Simulation summary

Within r²SCAN, the barium iron plutonium nitride BaFePu2N4 (Cmcm, no. 63) is found to have an absolute value of the spin moment μ_S at the Fe site (SOC included) of 3.05 Bohr magnetons, an absolute value of the spin moment μ_S at the Pu site (SOC included) of 3.47 Bohr magnetons, an absolute value of the spin moment μ_S at the N site (SOC included) of 0.23 Bohr magnetons and a net spin magnetic moment including spin–orbit interaction of 3.71 μB per formula unit.

the potassium scandium neptunium sulfide K2Sc2NpS6 (C2/m, no. 12) was studied in r²SCAN+rVV10, where its absolute value of the spin moment μ_S at the Np site (SOC included) equals 2.75 Bohr magnetons.

Within r²SCAN, Ni5Pt6Zn (Cmmm) is found to have an absolute value of the spin moment μ_S at the Pt site (SOC included) of 0.31 Bohr magnetons and a net spin magnetic moment including spin–orbit interaction of 6.15 μB per formula unit.

Within r²SCAN, Mn2Au3 (I4/mmm) is found to have an absolute value of the spin moment μ_S at the Mn site (SOC included) of 4.19 Bohr magnetons.

Within r²SCAN, intermetallic Ti2CoIr9 (P4/mmm, no. 123) is found to have an absolute value of the spin moment μ_S at the Co site (SOC included) of 2.13 Bohr magnetons.

Within r²SCAN+rVV10, CeNaTeSe (R3m, no. 160) is found to have an absolute value of the spin moment μ_S at the Ce site (SOC included) of 1.01 Bohr magnetons.

Within r²SCAN+U, AmCoCu2Ba2O7 (Pmmm, no. 47) is found to have an absolute value of the spin moment μ_S at the Co site (SOC included) of 2.01 Bohr magnetons, an absolute value of the spin moment μ_S at the Am site (SOC included) of 4.96 Bohr magnetons and a net spin magnetic moment including spin–orbit interaction of 7.44 μB per formula unit.

Within r²SCAN+rVV10, UTe2Br6 (P-1, no. 2) is found to have an absolute value of the spin moment μ_S at the U site (SOC included) of 1.09 Bohr magnetons.

Within r²SCAN, intermetallic Gd3Mg3HgIn2 (P-62m, no. 189) is found to have an absolute value of the spin moment μ_S at the Gd site (SOC included) of 7.17 Bohr magnetons.

Within r²SCAN, ScV2Pt9 (P4/mmm) is found to have an absolute value of the spin moment μ_S at the V site (SOC included) of 1.57 Bohr magnetons and a net spin magnetic moment including spin–orbit interaction of 2.40 μB per formula unit.

the lanthanum platinum oxide La5Pt2O12 (C2/m, no. 12) was studied in r²SCAN, where its absolute value of the spin moment μ_S at the Pt site (SOC included) equals 0.14 Bohr magnetons and its net spin magnetic moment including spin–orbit interaction equals 0.80 μB per formula unit.

Within r²SCAN, Ti2MnIr2CuGa2 (P-4m2) is found to have an absolute value of the spin moment μ_S at the Mn site (SOC included) of 3.45 Bohr magnetons.

CrTa3Se6 (P6322) was studied in r²SCAN, where its absolute value of the spin moment μ_S at the Cr site (SOC included) equals 3.19 Bohr magnetons and its net spin magnetic moment including spin–orbit interaction equals 3.09 μB per formula unit.

the potassium mercury iridium oxide K3Hg2IrO6 (C2/m, no. 12) was studied in r²SCAN, where its absolute value of the spin moment μ_S at the Ir site (SOC included) equals 0.74 Bohr magnetons.

intermetallic Mn3Pt12Al (P4/mmm, no. 123) was studied in r²SCAN, where its absolute value of the spin moment μ_S at the Mn site (SOC included) equals 4.05 Bohr magnetons and its net spin magnetic moment including spin–orbit interaction equals 13.32 μB per formula unit.

Within r²SCAN+rVV10, NpCs2O2Br4 (C2/m, no. 12) is found to have an absolute value of the spin moment μ_S at the Np site (SOC included) of 0.77 Bohr magnetons.

Within r²SCAN+U+rVV10, the francium iron bromide FrFeBr4 (P21/c, no. 14) is found to have an absolute value of the spin moment μ_S at the Fe site (SOC included) of 3.88 Bohr magnetons.

Within r²SCAN+U, Tutton's salt Tl2Fe(SO4)2·6H2O is found to have an absolute value of the spin moment μ_S at the Fe site (SOC included) of 3.48 Bohr magnetons and a net spin magnetic moment including spin–orbit interaction of 4.00 μB per formula unit.

the thallium cadmium plutonium oxide Tl4CdPu3O12 (Im-3m, no. 229) was studied in r²SCAN+U, where its absolute value of the spin moment μ_S at the Pu site (SOC included) equals 1.83 Bohr magnetons and its net spin magnetic moment including spin–orbit interaction equals 5.64 μB per formula unit.

Within r²SCAN+U+rVV10, the cerium vanadium iodide CeVI6 (P-31m, no. 162) is found to have an absolute value of the spin moment μ_S at the Ce site (SOC included) of 0.29 Bohr magnetons, an absolute value of the spin moment μ_S at the V site (SOC included) of 2.58 Bohr magnetons and a net spin magnetic moment including spin–orbit interaction of 3.01 μB per formula unit.

KCmGeSe4 (P21, no. 4) was studied in r²SCAN+rVV10, where its size of the spin moment μ_S per curium atom with spin-orbit interaction included equals 6.62 Bohr magnetons.

intermetallic MnNiPt6 (P4/mmm, no. 123) was studied in r²SCAN, where its absolute value of the spin moment μ_S at the Mn site (SOC included) equals 4.06 Bohr magnetons and its absolute value of the spin moment μ_S at the Ni site (SOC included) equals 0.93 Bohr magnetons.

EuSr2SbBr3 (P4/mmm, no. 123) was studied in r²SCAN+rVV10, where its absolute value of the spin moment μ_S at the Eu site (SOC included) equals 6.90 Bohr magnetons.

Within r²SCAN+U+rVV10, Rb3Tl3CoBr8 (R-3m) is found to have an absolute value of the spin moment μ_S at the Co site (SOC included) of 2.71 Bohr magnetons and a net spin magnetic moment including spin–orbit interaction of 3.00 μB per formula unit.

Within r²SCAN, Y8NiAu2 (C2/m) is found to have an absolute value of the spin moment μ_S at the Ni site (SOC included) of 0.56 Bohr magnetons.

Within r²SCAN+U, the francium nickel iron fluoride FrNiFeF6 (Imma, no. 74) is found to have an absolute value of the spin moment μ_S at the Ni site (SOC included) of 1.73 Bohr magnetons, an absolute value of the spin moment μ_S at the Fe site (SOC included) of 4.07 Bohr magnetons and a net spin magnetic moment including spin–orbit interaction of 3.00 μB per formula unit.

Within r²SCAN+rVV10, the mercury indium fluoride Hg2InF8 (C2/m, no. 12) is found to have an absolute value of the spin moment μ_S at the Hg site (SOC included) of 0.16 Bohr magnetons and a net spin magnetic moment including spin–orbit interaction of 0.93 μB per formula unit.

Within r²SCAN+rVV10, the cesium yttrium uranium selenide Cs2Y2USe6 (C2/m, no. 12) is found to have an absolute value of the spin moment μ_S at the U site (SOC included) of 1.86 Bohr magnetons.

Within r²SCAN+rVV10, the niobium vanadium telluride NbV2Te6 (C2/m, no. 12) is found to have an absolute value of the spin moment μ_S at the V site (SOC included) of 1.67 Bohr magnetons.

Within r²SCAN+U, Rb2PuB2O6 (R-3m, no. 166) is found to have an absolute value of the spin moment μ_S at the Pu site (SOC included) of 3.42 Bohr magnetons and a net spin magnetic moment including spin–orbit interaction of 3.86 μB per formula unit.

intermetallic Ni14PtZn (Amm2, no. 38) was studied in r²SCAN, where its absolute value of the spin moment μ_S at the Pt site (SOC included) equals 0.23 Bohr magnetons and its net spin magnetic moment including spin–orbit interaction equals 10.01 μB per formula unit.

Within r²SCAN+rVV10, the barium bismuth copper sulfide Ba2BiCuS5 (Cmc21, no. 36) is found to have an absolute value of the spin moment μ_S at the Cu site (SOC included) of 0.42 Bohr magnetons.